ordered Cs0.75Rb0.25Cl in Cmmm by PET-OMat-S (machine-learned potential) => bulk modulus 12 GPa